crystal & symmetry & system & functional & result \\
\hline
Ti2W(110) slab & I4/mmm & 11.3 Å thick film & DFT (PBEsol) & density of states within about 0.2 eV of the Fermi energy 1.692 states/eV per atom \\
HfMnAu4(101) slab & P4/mmm & 9.6 Å thick film & hybrid DFT (HSE06) & density of states within about 0.2 eV of the Fermi energy 0.361 states/eV per atom; spin polarization near the Fermi level -6.47 %; maximum local spin moment 4.514 μB \\
Sr2Pt2In & C2/c & - & GAM & density of states within about 0.2 eV of the Fermi energy 0.404 states/eV per atom \\
CaMnFeSi2(100) slab & I-4m2 & 5.8 Å thick film & DFT (PBEsol) & density of states within about 0.2 eV of the Fermi energy 0.591 states/eV per atom; spin polarization near the Fermi level -25.78 %; maximum local spin moment 2.688 μB \\